Calculated properties

Compound	Symmetry	System	Theory	Theoretical band gap [eV]
Sc3GaO(10-10) slab	P6_3/mmc, #194	5.3 Å film	HSE06 hybrid DFT	0.00